[MS0] PtRhV6 [#200], point defect Fe_Rh, on 1 of 4 sublattice sites: mean density of states in a window of roughly ±0.4 eV centred on E_F = 0.932 states/eV per atom
[DFT-LDA] MoB3 [#166]: mean density of states in a window of roughly ±0.4 eV centred on E_F = 0.117 states/eV per atom
[DFT (PBEsol)] Ni4Co4Pt5Fe3Pd4 [#107]: mean density of states in a window of roughly ±0.4 eV centred on E_F = 1.231 states/eV per atom, degree of spin polarisation around E_F = -31.77 %, maximum site-projected spin moment = 2.889 μ_B, mixing energy relative to PdFe2CoNi and PdPt2CoNi in the P4mm structure = -15.59 meV/atom
[DFT-LDA] SnIn3Ti12 [#47], point defect Zn_In (site 1 of 2), on 1 of 6 sublattice sites: mean density of states in a window of roughly ±0.4 eV centred on E_F = 1.423 states/eV per atom
[r2SCAN+rVV10] Bi3Sn3Cu5Au [#156]: mean density of states in a window of roughly ±0.4 eV centred on E_F = 0.379 states/eV per atom
[r2SCAN+rVV10] NiMg [#194], point defect C_i (q = 0), 36-atom host supercell: mean density of states in a window of roughly ±0.4 eV centred on E_F = 0.603 states/eV per atom
[optB88-vdW] PtTeS4 [#2]: mean density of states in a window of roughly ±0.4 eV centred on E_F = 0.245 states/eV per atom
[AM05] V3B2 [#127], point defect Zn_V (12-fold site), on 1 of 18 sublattice sites: mean density of states in a window of roughly ±0.4 eV centred on E_F = 0.431 states/eV per atom
[HSE06 hybrid DFT] La2SnGe2 [P4/mbm], Pb substituting for Sn, 1 in 6: mean density of states in a window of roughly ±0.4 eV centred on E_F = 0.352 states/eV per atom
[r2SCAN meta-GGA] Al3Ru8Ti5 [#10], point defect Ru_Ti (q = 0) (next to 1 Al, 8 Ru and 5 Ti), 32-atom host supercell: mean density of states in a window of roughly ±0.4 eV centred on E_F = 0.480 states/eV per atom
[vdW-DF2] AgSO4 [I-4], Se substituting for O, 1 in 16: mean density of states in a window of roughly ±0.4 eV centred on E_F = 0.332 states/eV per atom
[DFT (PBEsol)] A15 PtNb3: mean density of states in a window of roughly ±0.4 eV centred on E_F = 1.098 states/eV per atom
[DFT (PBEsol)] NiPdMn2Sb2 [#160], vanadium atom occupying a Mn lattice site (4-fold site), +2% (0001) biaxial strain ({111} of the parent cubic lattice), 12.5% V-doped: mean density of states in a window of roughly ±0.4 eV centred on E_F = 0.354 states/eV per atom, degree of spin polarisation around E_F = 63.60 %, total spin magnetic moment of the cell = 30.03 μ_B, maximum site-projected spin moment = 3.807 μ_B
[SCAN+rVV10] Sn3Ti5 [#193], point defect Lu_Sn, on 1 of 12 sublattice sites: mean density of states in a window of roughly ±0.4 eV centred on E_F = 0.911 states/eV per atom
[r2SCAN meta-GGA] Bi3Nb4Sc4As [#38]: mean density of states in a window of roughly ±0.4 eV centred on E_F = 0.675 states/eV per atom, mixing energy relative to ScNbBi and ScNbAs in the I4/mmm structure = 35.89 meV/atom
[r2SCAN meta-GGA] PtRu4 [#194], point defect Pd_Pt, 25% Pd doping: mean density of states in a window of roughly ±0.4 eV centred on E_F = 0.923 states/eV per atom